[DD-RSH-CAM] rutile MgF2, B incorporated on the Mg sublattice: distance from the B atom to its nearest neighbour, F (charge +1) = 1.34 Å, displacement of the B atom from the lattice site (charge +1) = 0.73 Å, distance from the B atom to its nearest neighbour, F (charge 0) = 1.41 Å, displacement of the B atom from the lattice site (charge 0) = 0.70 Å, distance from the B atom to its nearest neighbour, F (charge -1) = 1.38 Å, displacement of the B atom from the lattice site (charge -1) = 1.43 Å